First-principles data

bare W(110), reaction Hf(NMe2)4 → C8H23HfN4* + H* (by C-H scission; Hf(NMe2)4 = tetrakis(dimethylamido)hafnium) at a full inhibitor layer of hexafluoroacetylacetone (enol) (bound by Hhfac → C5HO2F6* + ½ H2; 2.0 per nm²), less one molecule per cell,, 1.48 nm² cell by r2SCAN+rVV10 (remark: not checked against measurements) -> ΔE‡ relative to the separated reactants -1.12 eV, ΔE‡ (from the adsorbed state) 0.32 eV, transition-state energy difference between the inhibited and uninhibited surfaces (inhibited − uninhibited, each at its best site) 2.50 eV, reaction energy before product desorption, relative to the separated reactants -2.87 eV
amorphous SiO₂ surface bearing 4.1 OH groups per nm², reaction O-[C5H15N2Si]* + HfCl4 → O-HfCl3* + [C5H15N2Si]Cl at a full inhibitor layer of tris(dimethylamino)(methyl)silane (bound by SiMe(NMe2)3 + H* → SiC5H15N2* + C2H7N; 1.4 per nm²), 1.45 nm² cell by r2SCAN+rVV10 (remark: not checked against measurements; an unconfirmed saddle; one patch of a glass that a learned potential made; other bonds change too; the slab has a lower form) -> ΔE‡ relative to the separated reactants 0.63 eV, ΔE‡ (from the adsorbed state) 1.49 eV